crystal & symmetry & system & functional & result \\
\hline
monoclinic AlGa₃B₂P₆ & #6 & - & PBEsol+D3(BJ) & calculated maximum bandgap in the neighbourhood of the Fermi energy 0.768 eV; calculated energy gap between occupied and unoccupied states 0.768 eV \\
monoclinic WSSe & #6 & nanosheet, 4 layers & PBE+D3(BJ) & cleaving energy 0.6 J/m2 \\